- SnGeSe2 (Pmn21): r2SCAN meta-GGA r2SCAN hole effective mass averaged in the layer plane 0.20 m_e
- Ge2SSe (No. 26): r2SCAN meta-GGA r2SCAN hole effective mass averaged in the layer plane 0.51 m_e